monoclinic HfO2 in P21/c, Al on Hf's site next to Sn on Hf's site, charge -3
functional: r²SCAN
remark: such values missed their lab check, which had only other elements
initial-state chemical shift of the hafnium 4f binding energy for one atom 2.9 Å from the centre of the defect, referenced to the perfect lattice: -0.84 eV
initial-state chemical shift of the hafnium 4f binding energy for one atom 3.0 Å from the centre of the defect, referenced to the perfect lattice: -0.68 eV

hafnon (hafnium orthosilicate), La on the Hf site, q = -1
functional: r²SCAN
remark: such values missed their lab check, which had only other elements; the frozen core may make Hf's shifts 10 to 20% too large
initial-state Hf 4f core-level binding-energy shift relative to the perfect crystal, averaged over 4 atoms 3.6 Å from the defect center: -0.32 eV

ordered Hf0.5Zr0.5O2 in Pc, complex of C on the O site and a H interstitial, polar orthorhombic phase, alternating Hf/Zr (001) layers, charge state -1, O site coordinated by 2 Hf (2.12–2.24 Å) and 2 Zr (2.15–2.26 Å)
functional: r²SCAN
remark: such values missed their lab check, which had only other elements; the frozen core may make Hf's shifts 10 to 20% too large
initial-state chemical shift of the hafnium 4f binding energy for one atom 2.1 Å from the centre of the defect, referenced to the perfect lattice: -0.51 eV
initial-state chemical shift of the hafnium 4f binding energy for one atom 2.8 Å from the centre of the defect, referenced to the perfect lattice: -0.29 eV